Formula & Space group & Theory & Result \\
\hline
ZrCu2Ge2 & I4/mmm & DFT-r2SCAN & interband ε2 (3 eV) 12; interband ε2 (5 eV) 9.2 \\
Ga2MgRu & Cmcm & DFT-r2SCAN & permittivity at 633 nm (ε1) -3.3; permittivity at 633 nm (ε2) 18 \\
AuPd8 & I4/mmm & DFT-r2SCAN & nearest neighbours (Pd–Pd) 2.76 Å; nearest neighbours (Pd–Au) 2.80 Å \\
LuO3Ti & Cc & r²SCAN+U & nearest neighbours (Ti–O) 1.93 Å; nearest neighbours (Lu–O) 2.19 Å \\
FeMgSc3 & Pmma & DFT-r2SCAN & magnetic moment 0.0 μB/atom \\
CaF6RbTi & Imma & r²SCAN+U & distance to the next valence band of its spin 0.00 eV \\
Ba4Br2GeSe & P2/m & r²SCAN+rVV10 & mean Bader charge (Ba) 1.33 e; mean Bader charge (Ge) -2.09 e; mean Bader charge (Se) -1.46 e; mean Bader charge (Br) -0.87 e \\
Ca2FeO6Te & P-1 & r²SCAN+U & energy above hull 56 meV/atom; density 4.93 g/cm³; formation energy with spin-orbit coupling -2.273 eV/atom \\